Calculated properties

We ran r²SCAN+rVV10 on the band of the Si-Si stretch of SiH3 bonded to Si (mixed with the motion of the slab's own bonds; one mode per cell) at the reacting site after the step SiH4(g) → SiH3* + H* (at two bonded surface atoms (bare Si and bare Si)) on Si(110) covered with hydrogen except at the reacting site (cell area 1.3 nm²) (remark: not checked against measurements; this method's intensities are noisy on Si and Ge, and weak ones by twofold or more; the product may have lower forms; less sure, as it couples to atoms that were held) and found that its infrared intensity (per cell, field normal to the surface) is 0.1 km/mol.